Calculated properties

hybrid DFT (HSE06) run on LaZnSi (P-6m2, hexagonal), +2% (0001) biaxial strain finished: lowest optical phonon at the zone centre (negative if imaginary) = 112.4 cm⁻¹
DFT (PBEsol) run on SrS3 (P-421m) finished: lowest optical phonon at the zone centre (negative if imaginary) = 91.52 cm⁻¹, mean electronic relative permittivity = 7.115, long-wavelength refractive index (mean over directions) = 2.667